Computed values

| crystal | space group | case | theory | remark | result |
|---|---|---|---|---|---|
| zinc-blende GaP | F-43m | vacancy of Ga, in its lowest form at each charge | DFT-r2SCAN | not checked against measurements | relaxation volume for q = -3, E<sub>F</sub> at the VBM -11.6 Å3; trace of the relaxation volume tensor for q = -3, E<sub>F</sub> at the CBM -2.4 Å3; strain derivative of the defect formation energy, dE_f/dε, for biaxial tension in the (001) plane, q = -3, E<sub>F</sub> at the VBM 73 meV/%; strain derivative of the defect formation energy under uniaxial tension along [110], charge state -3, Fermi level at the VBM 36 meV/% |
| reaction Al(N(CH3)2)(CH3)* → Al(N(CH3)2)* + CH3* on Al/Sc-terminated Al3Sc(111) | - | - | rev-vdW-DF2 | - | d<sub>TS</sub>(Al-C), breaking bond 2.43 Å; ν‡ (magnitude of the imaginary frequency, fixed slab) 100 cm-1; net atomic Bader charges summed over the adsorbate in the transition state -0.79 e; zero-point vibrational energy correction to the forward reaction barrier -0.05 eV |
| alpha-quartz SiO2 | P3221 | interstitial O, in its lowest form at each charge | DFT-HSE06 | the supercell may bias an open shell's anisotropy; not checked against measurements | strain derivative of the defect formation energy, dE_f/dε, for biaxial tension in the (001) plane, q = -1, E<sub>F</sub> at the VBM -20 meV/%; rate of change of the formation energy with uniaxial-stress tensile strain along [100], q = -1, Fermi energy at the valence band edge, lowest value over orientations -37 meV/%; strain coefficient of the formation energy (tension positive) for uniaxial loading along [100] with free lateral relaxation, most positive over orientations, charge -1, Fermi level at E<sub>V</sub> 12 meV/% |
| dissociation of adsorbed N<sub>2</sub>H<sub>4</sub> into 2 adsorbed NH<sub>2</sub> on Rh(111) at a Cl precoverage of 6.0 nm⁻² | - | 1.01 nm² cell | harmonic transition-state theory on r2SCAN+rVV10//rev-vdW-DF2 | the same calculation in rev-vdW-DF2 missed its lab check on clean surfaces' barriers; the barrier may be too low, as DFT didn't follow the whole path; the slab's lower magnetic state isn't used | log10 of the rate constant of the forward reaction in s⁻¹ at 200 °C 5.8; log10 of the rate constant of the forward reaction in s⁻¹ at 300 °C 7.4; log10 of the rate constant of the forward reaction in s⁻¹ at 400 °C 8.5; log10(k<sub>rev</sub>/s⁻¹) at 300 °C, per site at unit coverages 0.9 |
| clean molybdenum (110) surface | - | MoCl5 adsorbed on a full inhibitor layer of 1-octanethiol (bound by OctSH → C8H17S* + ½ H2; 5.9 per nm²), 1.54 nm² cell | r2SCAN+rVV10 | not checked against measurements; the adsorbed precursor is ionized, so this holds only at about one per cell | energy of molecular adsorption, with negative values meaning bound -1.28 eV |
| gas-phase reaction SiH3Et → SiH2 + C2H6 | - | - | ωB97M-V//PBE0-D3(BJ) | - | ΔH(298 K) of reaction 216.8 kJ/mol; Gibbs energy change on reaction at 298 K and 1 bar 176 kJ/mol; Gibbs energy change on reaction at 500 K and 1 bar 148 kJ/mol; Gibbs energy change on reaction at 700 K and 1 bar 121 kJ/mol |
| clean ruthenium (0001) surface | - | reaction Ru(tmm)(CO)3 → Ru(tmm)(CO)2* + CO* (Ru(tmm)(CO)3 = tricarbonyl(trimethylenemethane)ruthenium) at a full inhibitor layer of C6H6 (bound by C6H6 → C6H6*; 2.5 per nm²), 1.57 nm² cell, gas at 10 Pa | transition-state theory on rev-vdW-DF2//r2SCAN+rVV10 | not checked against measurements; from a constrained structure, not a true saddle; includes a rearrangement of the surface; the inhibitors move aside, over an unknown barrier; the top may be a constrained point on the way into the layer; with estimated vibrations | log10(r<sub>net</sub> / s⁻¹) per site at 150 °C, competing reactions neglected -15.2; log10(r<sub>net</sub> / s⁻¹) per site at 250 °C, competing reactions neglected -12.5; log10(r<sub>net</sub> / s⁻¹) per site at 350 °C, competing reactions neglected -10.6 |
| otherwise hydrogen-terminated Si(110) surface | - | reaction SbH3(g) → SbH2* + H* (dissociative adsorption) at two bonded surface atoms (bare Si and bare Si), 1.25 nm² cell | RPBE//r2SCAN+rVV10 | not checked against measurements | reactant adsorption energy (negative if bound) 0.01 eV; reaction energy relative to the separated reactants -2.01 eV |
| gaseous GeCl2(OH)2 | - | name: dichlorodihydroxygermane | ωB97M-V//ωB97X-D3(BJ) | - | chlorine 3p content of the orbital containing the added electron in the relaxed negative ion 34 %; germanium 4s content of the orbital containing the added electron in the relaxed negative ion 29 %; germanium 4p content of the orbital containing the added electron in the relaxed negative ion 18 %; oxygen 2p content of the orbital containing the added electron in the relaxed negative ion 13 %; excess-electron orbital weight outside the occupied free-atom shells (relaxed anion) 5 %; rms radius of the added electron's orbital at the anion equilibrium geometry 2.1 Å |
| activated complex for sulfur diffusion into the aluminum-terminated (100) face of RuAl | - | 1.4 S atoms/nm², between its most stable site up to 2.15 Å deep and that 2.15 to 4.3 Å deep | rev-vdW-DF2 | the saddle leads to a state with a displaced host atom | largest atomic displacement in the host lattice 1.50 Å; host strain energy E<sub>strain</sub> 4.78 eV |
| iPrOH adsorbed on diamond(100)-(2×1), with one H on each dimer atom | - | coverage 0.99 per nm², intact | r2SCAN+rVV10 | not checked against measurements | energy of adsorption, negative when adsorption is favorable -0.32 eV |
| amorphous InGaO_x (In/Ga = 1/1) | - | O atom (neighbours Ga at 1.87 Å (which has 4 O), In at 2.15 Å (6 O), In at 2.19 Å (6 O); 3.26 Å from the defect) at an O vacancy (charge +2; the missing O was bonded to 1 In and 2 Ga; nearest metals Ga at 1.8 Å, In at 2.3 Å, Ga at 2.7 Å, Ga at 2.8 Å and In at 3.2 Å) | HSE06 ΔSCF on r2SCAN geometries | not checked against measurements; a learned potential made the glass; includes a lasting rearrangement of the glass; without the cell's charged background, about 0.2 eV higher per unit of positive charge | ΔE<sub>B</sub>(O 1s) with respect to the pristine-film O average -0.86 eV |
| clean tungsten (110) surface | - | WCl5 adsorbed on a full inhibitor layer of aniline (bound by aniline → C6H6N* + ½ H2; 2.0 per nm²), less one molecule per cell,, 1.48 nm² cell, gas at 10 Pa | transition-state theory on rev-vdW-DF2//r2SCAN+rVV10 | not checked against measurements; with estimated vibrations | log₁₀ of the equilibrium fractional surface coverage of the undissociated molecule at 400 °C, reactions excluded 0.0 |
| a-InGaZnO<sub>4</sub> obtained at a quenching rate of 270 K ps⁻¹ | - | O atom (bonded to 1 In, 1 Ga and 2 Zn; 3.43 Å from the defect) at an O vacancy holding one H (charge +1; as H on metal; the missing O was bonded to 1 In and 3 Zn; nearest metals Zn at 1.9 Å, Zn at 1.9 Å, Zn at 2.3 Å, In at 2.4 Å and Ga at 3.6 Å) | DFT-r2SCAN | not checked against measurements; a learned potential made the glass; without the cell's charged background, about 0.2 eV higher per unit of positive charge; with the core hole its sign may differ | initial-state O 1s binding energy relative to the average for oxygen in the defect-free film 0.91 eV; initial-state O 1s core-level binding energy shift relative to the same atom in the defect-free structure 0.05 eV |
| interstitial O at the coincidence interface of C54 TiSi2(001) with bcc Ta(110) | - | most stable interstitial site, one solute atom per 1.18 nm², matched at 6:15 surface cells, rotated by 10.7°, Ta strained by 1.6% and 0.2%, with a the shortest axis and c the longest | DFT-r2SCAN | not checked against measurements; an idealized interface, with no sites tried inside the Ta | segregation energy relative to an interstitial site in bulk TiSi<sub>2</sub> (negative = favourable) -2.82 eV |
| adsorbed NiCl<sub>2</sub> + adsorbed H → adsorbed NiCl + adsorbed HCl on Si-terminated NiSi<sub>2</sub>(111) | - | - | harmonic transition-state theory on rev-vdW-DF2 | this method missed its lab check on barriers | log10 of the forward rate constant in s⁻¹ at 200 °C, per site at unit coverages -2.8; log10 of the forward rate constant in s⁻¹ at 300 °C, per site at unit coverages 0.1; log10 of the forward rate constant in s⁻¹ at 400 °C, per site at unit coverages 2.1; log10(k<sub>rev</sub>/s⁻¹) at 300 °C, per site at unit coverages 3.1 |
| orthorhombic Pca2₁ Hf<sub>0.5</sub>Zr<sub>0.5</sub>O<sub>2</sub> | - | (111) film at -1% biaxial strain, one quasi-random Hf16Zr16O64 cell, single domain, axis 1 the long one and 3 along the polarization as counted from fluorite | DFT (LDA) | not checked against measurements | elastic stiffness constant C<sub>44</sub> 94 GPa; elastic stiffness constant C<sub>55</sub> 103 GPa; elastic stiffness constant C<sub>66</sub> 143 GPa |
| bare β-Si3N4(0001) | - | Si atom (in Cl3Si; bonded to 3 Cl, and to N of the surface) of reacted SiCl4 (split into Cl3Si (on N and Si) and Cl (on Si)), coverage 0.67 per nm² | r2SCAN on r2SCAN+rVV10 geometries | the surface is metastable, as it has a lower form; other products may be lower | ground-state Bader charge of Si 2.93 e; final-state partial charge on Si from Bader analysis, including the charge of the core hole 2.46 e; adsorbate Bader electron gain in the core-hole state (overstates charge transfer) 0.46 |
| S-substituted monoclinic ZrO<sub>2</sub>(-111) (5.3 O/nm² replaced, initially bare surface) | - | reaction O(surface) + 1/2 S2(g) → S(surface) + 1/2 O2(g), 1.33 nm² cell | rev-vdW-DF2//r2SCAN+rVV10 | not checked against measurements | mean energy of reaction for building up this coverage from zero 1.82 eV |
| PtSi | Pnma | interstitial H | DFT-PBEsol | the crystal distorts easily, so it may depend on the cell; may depend on the cell's size | defect relaxation volume (192-site supercell) 7.3 Å3; separation between the defect atom and its nearest Pt neighbour 1.72 Å; Bader charge on the H point-defect atom -0.08 e |
| hydroxylated monoclinic HfO<sub>2</sub>(-111) surface (2.3 terminal OH/nm², 2.3 bridging OH/nm²) | - | Hf atom (in C2H6HfN; bonded to N, and to 4 O of the surface) of the adsorbed product of the step O-H* + (O)2Hf(NMe2)2* → (O)3Hf(NMe2)* + HNMe2 (earlier: Hf(NMe2)4 binds at O-H and loses NMe2 as HNMe2, then the grafted group loses NMe2 as HNMe2 to another O-H), coverage 0.76 per nm² | PBEsol ΔSCF on r2SCAN+rVV10 geometries | not checked against measurements; the product may have lower forms; less sure for a transition metal in a compound | ΔE<sub>b</sub>(Hf 4f7/2) with respect to Hf with 4 N nearest neighbors in gaseous Hf[N(CH3)2]4 0.03 eV |
| surface-bound CH<sub>3</sub>I on silicon-terminated C54-TiSi<sub>2</sub>(111) | - | - | r2SCAN+rVV10//rev-vdW-DF2 | the same calculation in rev-vdW-DF2 missed its lab check on binding energies | ΔG<sub>ads</sub> (harmonic approximation, 200 °C, 10 Pa) 0.54 eV; ΔG<sub>ads</sub> (harmonic approximation, 300 °C, 10 Pa) 0.76 eV; ΔG<sub>ads</sub> (harmonic approximation, 400 °C, 10 Pa) 0.98 eV |
| the reaction SiCl3OCH(CH2N(CH3)2)(CH3)* → dmap* + SiCl3* on Ni/Si-terminated NiSi(111) | - | dmap: 1-dimethylamino-2-propoxide | r2SCAN+rVV10//rev-vdW-DF2 | the same calculation in rev-vdW-DF2 missed its lab check; it probably has a faster way to split; only an estimate, as no saddle converged | intrinsic activation energy of the surface step, from the adsorbed reactant 1.28 eV; E<sub>TS</sub> − E(gas-phase reactant) -0.42 eV |
| combined attack of HF(aq) and H<sub>3</sub>O⁺(aq) that cleaves the Si–N bond in silicon nitride modeled as the cluster Si(NHSiH<sub>3</sub>)<sub>3</sub>-NH<sub>2</sub> | - | 3 further explicit waters, etchant at 1 mol/L, its parts already together, associative path | ωB97M-V/SMD//B3LYP-D4 | this method missed its lab check | ΔG of the product complex vs. separated reactants (25 °C) -108.0 kJ/mol |
| silicon vacancy near the interface between SiO<sub>2</sub> and Si<sub>0.75</sub>Ge<sub>0.25</sub>(001) strained to the Si lattice | - | 8.9 Å into the Si0.75Ge0.25 from interface 2, at a site bonded to 1 Ge + 3 Si | DFT-HSE06 | one site in one model | spin-only total magnetic moment of the supercell, charge state +2 0.00 μ_B; minimum Si-Ge distance across the vacancy (q = +2) 3.10 Å |
| gas-phase dissociative electron attachment e⁻ + CF3COMe → CF3C(O)CH2⁻ + H | - | parent molecule: 1,1,1-trifluoroacetone | PBE0-D3(BJ)//ωB97X-D3(BJ) | not checked against measurements | E<sub>th</sub> (thermochemical, 0 K) 1.45 eV |
| gas-phase DI process e⁻ + InF(OH)<sub>2</sub> → 2e⁻ + InF(OH)⁺ + OH | - | - | r2SCAN-D4//ωB97X-D3(BJ) | not checked against measurements | E<sub>th</sub> (thermochemical, 0 K) 11.72 eV |
| gaseous Fe(O2CH) | - | name: (formato)iron | ωB97M-V without VV10//ωB97X-D3(BJ) | a ground state's spin is unsure | permanent dipole moment 0.31 D |
| MgCl<sub>2</sub> (10-14) surface | - | reaction Mg* + Cl* + HCOOH(g) → Mg(HCOO)* + HCl(g) at a top Mg atom (originally bonded to 5 Cl), 1.56 nm² cell | HSE06-D3(BJ)//r2SCAN+rVV10 | not checked against measurements | energy of reaction for ligand uptake -0.07 eV |
| perovskite cell of 8 CaTiO<sub>3</sub> units with 2 of its titanium atoms replaced by zirconium | - | one quasi-random cell, stress-free, space group P21 | DFT (LDA) | not checked against measurements; functionals give different space groups | theoretical electronic band gap 2.47 eV |
| gas-phase reaction of Co(CO)<sub>3</sub> with H<sub>2</sub> giving the oxidative-addition product CoH<sub>2</sub>(CO)<sub>3</sub> | - | - | ωB97X-D3(BJ) | a species has a lower, rearranged form; the path may end in a higher isomer of the product | reaction entropy change ΔS at 298 K and a pressure of 1 bar -114.5 J/(mol K); reaction zero-point energy change ΔE<sub>ZPE</sub> 13.1 kJ/mol |
| the gas-phase dissociation CuCl(PMe3)⁻ → CuCl⁻ + PMe3 | - | - | ωB97M-V//ωB97X-D3(BJ) | not checked against measurements; the ion is at best metastable; a dipole-bound anion wouldn't show in this basis | energy change on dissociation at 0 K 0.33 eV |